wurtzite aluminium nitride, Mo substituting for Al, charge 0, spin 1/2, about Cs symmetry, nucleus: N with 3 Al at 1.87 Å and 1 Mo at 2.22 Å, 2.22 Å from the atom with the most spin by r2SCAN on HSE06 geometries (remark: the ground state is unsure) => quadrupole coupling eQVzz/h of ¹⁴N 0.93 MHz, net spin on the atom (in its Voronoi cell) 0.014 electrons